Calculations on Pt3PdNi4 (space group P4mm) with DFT (r2SCAN) yield a DOS near EF (about ±0.2 eV) of 0.984 states/eV per atom, a spin polarisation near the Fermi level of -63.75 % and a highest spin moment of any atom of 1.007 μB.
With DFT-PBEsol, we obtain for the (100) surface of Zr2PdAl2 (space group P4/mbm) (9.7 Å film) a DOS near EF (about ±0.2 eV) of 0.772 states/eV per atom.
Calculations on the (010) face of Ti2ZnGe3 (space group Amm2, no. 38) (7.3 Å film) with AM05 (remark: doubtful: the cells may differ in a second way, such as a distortion that only some of them made, so their differences needn't come from the stated change) yield a DOS near EF (about ±0.2 eV) of 0.684 states/eV per atom.
With DFT (r2SCAN), we obtain for the (110) face of NbMo3 (space group Fm-3m, no. 225) (6.7 Å film) a DOS near EF (about ±0.2 eV) of 1.097 states/eV per atom.
Calculations on the (001) face of Pt8In (space group I4/mmm, no. 139) (3.9 Å film) with mBEEF yield a DOS near EF (about ±0.2 eV) of 1.208 states/eV per atom.
With hybrid DFT (HSE06), we obtain for a slab model of the (100) surface of TiIrAl2 (about 8 Å thick) a DOS near EF (about ±0.2 eV) of 0.313 states/eV per atom.
Calculations on the (110) face of YPdGe2 (space group P21/m, no. 11) (8.6 Å film) with DFT (r2SCAN) yield a DOS near EF (about ±0.2 eV) of 0.425 states/eV per atom.
With HSEsol+SOC, we obtain for V9Ir (space group C2/m, no. 12) a DOS near EF (about ±0.2 eV) of 0.865 states/eV per atom.
With DFT (r2SCAN), we obtain for the (100) surface of Ti2CoIn (space group C2/m) (12.3 Å film) a DOS near EF (about ±0.2 eV) of 0.818 states/eV per atom.
Calculations on Ti2Ni3 (space group Cmcm, no. 63) with DFT (LDA) yield a DOS near EF (about ±0.2 eV) of 0.738 states/eV per atom.
With hybrid DFT (HSE06), we obtain for the (11-20) surface of Ba4IrCuZn2 (space group P-6m2) (8.9 Å film) a DOS near EF (about ±0.2 eV) of 0.643 states/eV per atom.
With r2SCAN+D3(BJ), we obtain for a 2D form of 1T-TaS2 (1 layer) a DOS near EF (about ±0.2 eV) of 0.520 states/eV per atom.
Calculations on the (100) face of SrIr2In2 (space group P4/nmm, no. 129) (6.7 Å film) with DFT (r2SCAN) yield a DOS near EF (about ±0.2 eV) of 0.549 states/eV per atom.
With WC, we obtain for a slab model of the (110) surface of TiTaWAl (about 12 Å thick) a DOS near EF (about ±0.2 eV) of 0.778 states/eV per atom.
Calculations on γ′-TiCo3 with DFT (r2SCAN) (remark: doubtful) yield a DOS near EF (about ±0.2 eV) of 0.817 states/eV per atom, an average vF of 2.819 10⁵ m/s, a spin polarisation near the Fermi level of -92.64 % and a highest spin moment of any atom of 1.286 μB.
With DFT (LDA), we obtain for the (101) surface of Ag9Cu (space group P4/m) (10.1 Å film) a DOS near EF (about ±0.2 eV) of 0.285 states/eV per atom.
With DFT (r2SCAN), we obtain for a slab model of the (100) surface of LaIr2Al2 (about 8 Å thick (on the ordered crystal's own axes), with Ga for the outermost Al) a DOS near EF (about ±0.2 eV) of 0.539 states/eV per atom.
With DFT-PBEsol, we obtain for the (10-10) face of Sc2Co3Ga (space group P63/mmc, no. 194) (8.6 Å film) a DOS near EF (about ±0.2 eV) of 1.370 states/eV per atom, a spin polarisation near the Fermi level of -40.18 % and a highest spin moment of any atom of 0.840 μB.
With DFT-PBEsol, we obtain for W2RuIr4Cu (space group P3m1, no. 156) a DOS near EF (about ±0.2 eV) of 0.734 states/eV per atom, a modulus of rigidity (Hill average) of 159.7 GPa, a Hill-averaged Young's modulus of 411.1 GPa, an elastic stiffness c11 of 577.3 GPa, an elastic stiffness c12 of 215.3 GPa and an elastic stiffness c13 of 188.0 GPa.
Calculations on the (010) face of BaAg (space group Pnma, no. 62) (4.9 Å film) with DFT (LDA) (remark: doubtful) yield a DOS near EF (about ±0.2 eV) of 0.530 states/eV per atom.
Calculations on a (100) film of V3Rh7 (about 13 Å thick ({110} on the underlying cubic axes), with Au for the outermost Rh) with DFT-PBEsol yield a DOS near EF (about ±0.2 eV) of 0.951 states/eV per atom.
Calculations on the (100) face of Mg2Si (space group P4/nmm, no. 129) (10.3 Å film) with sX-LDA yield a DOS near EF (about ±0.2 eV) of 0.249 states/eV per atom.
With r2SCAN+D3(BJ)-ATM, we obtain for the (001) surface of Sr4RhAg (space group C2/c) (11.5 Å film) a DOS near EF (about ±0.2 eV) of 0.690 states/eV per atom.
With DFT (r2SCAN), we obtain for the (110) face of V4MnAl (space group P4/mmm, no. 123) (6.3 Å film) (remark: doubtful) a DOS near EF (about ±0.2 eV) of 0.727 states/eV per atom, a spin polarisation near the Fermi level of 29.45 % and a highest spin moment of any atom of 3.381 μB.